Computed values

LDA predicts that Pb4SSe3 (Pmm2) has a harmonic average of the effective mass of holes over crystal directions of 0.173 m_e.
PBE+D4 gives rhombohedral Al2SeTe (R3m) a harmonic average of the effective mass of holes over crystal directions of 0.325 m_e, a Hill-averaged shear modulus GH of 17.36 GPa, a modulus of elasticity (Hill average) of 43.43 GPa, an elastic modulus C11 of 81.58 GPa and an elastic modulus C12 of 21.48 GPa.
AM05 gives wurtzite BeO a harmonic average of the effective mass of holes over crystal directions of 1.036 m_e.
PBE+D4 gives KLi6BiO6 (R-3m) (+1.5% uniaxial strain along [1-100]) a harmonic average of the effective mass of holes over crystal directions of 1.795 m_e, a ΔE vs. the undeformed cell of 0.760 meV/atom and a uniaxial stress (+ tensile, − compressive) of 1.505 GPa.
rVV10 gives orthorhombic Ge3O8Sn5 (Imm2) (ε_biax = +1.5% in the (001) plane) (remark: doubtful) a harmonic average of the effective mass of holes over crystal directions of 1.504 m_e.
rev-vdW-DF2 gives orthorhombic AsHgI2N (Amm2) a harmonic average of the effective mass of holes over crystal directions of 0.761 m_e.
PBE gives orthorhombic Ba2O9SrTi3 (Amm2) (remark: doubtful) a harmonic average of the effective mass of holes over crystal directions of 1.411 m_e.
GFN1-xTB (tight binding) predicts that monoclinic GeN4Si2 (Pm) (ε_biax = +1.2% in the (100) plane) has a harmonic average of the effective mass of holes over crystal directions of 2.003 m_e, a ΔE vs. the undeformed cell of 3.213 meV/atom and a half-trace of the in-plane stress tensor (compression negative) of 3.657 GPa.
GLLB-SC predicts that ScGaN2 (P3m1) (+1% biaxial strain in the (11-20) plane) (remark: doubtful) has a harmonic average of the effective mass of holes over crystal directions of 1.126 m_e.
PBEsol predicts that rhombohedral CuNaNb2O6 (R3) (remark: doubtful) has a harmonic average of the effective mass of holes over crystal directions of 3.567 m_e.
r2SCAN predicts that orthorhombic tridymite (O2Si) (C222_1) (uniaxial strain ε = +0.5% along [100]) (remark: doubtful) has a harmonic average of the effective mass of holes over crystal directions of 2.333 m_e.
PBEsol gives LiBiV4O12 (P-1) (at 2.5 GPa) a harmonic average of the effective mass of holes over crystal directions of 0.911 m_e.
PBEsol predicts that trigonal BaO9Sr2Zr3 (P-3m1) (in the unit cell of BaSr2Ti3O9) has a harmonic average of the effective mass of holes over crystal directions of 0.568 m_e.
PBEsol+D3 gives TlGaS2 (P-6m2) (remark: doubtful: the gap is so narrow that the bands may be inverted) a harmonic average of the effective mass of holes over crystal directions of 0.197 m_e.
rev-vdW-DF2 gives rhombohedral Cs4I12SnZr (R-3m) (ε_biax = +0.75% in the (11-20) plane) (remark: doubtful) a harmonic average of the effective mass of holes over crystal directions of 1.016 m_e.
mBJ gives Pb2ZrTiO6 (P4/mmm) a harmonic average of the effective mass of holes over crystal directions of 0.564 m_e.
PBE gives SrPbZr2O6 (I-42m) a harmonic average of the effective mass of holes over crystal directions of 1.691 m_e.
PBE+D3(BJ) predicts that trigonal Al2Se3 (P-3m1) (uniaxial strain ε = +0.8% along [1-100]) (remark: doubtful: the gap is so narrow that the bands may be inverted) has a harmonic average of the effective mass of holes over crystal directions of 0.379 m_e.
r2SCAN gives Cu2ClBr (P3m1) a harmonic average of the effective mass of holes over crystal directions of 0.887 m_e.
PBE predicts that cubic HfO4Zn2 (Fd-3m) (remark: doubtful) has a harmonic average of the effective mass of holes over crystal directions of 1.677 m_e.
r2SCAN gives hexagonal O2Sn (P6_222) (remark: doubtful) a harmonic average of the effective mass of holes over crystal directions of 6.464 m_e.
r2SCAN+D3(BJ)-ATM predicts that orthorhombic CdMg2Se5Zn2 (Imm2) has a harmonic average of the effective mass of holes over crystal directions of 0.478 m_e.
LDA predicts that a sheet of Mo2SeS3 (+2.4% uniaxial strain along a shortest lattice vector, other dimensions held) has a harmonic average of the effective mass of holes over crystal directions of 3.376 m_e.
PBEsol gives rhombohedral C5GeSi5Sn (R3) (ε_biax = -2% in the (0001) plane) a harmonic average of the effective mass of holes over crystal directions of 0.609 m_e, a ΔE vs. the undeformed cell of 14.88 meV/atom and a half-trace of the in-plane stress tensor (compression negative) of -9.626 GPa.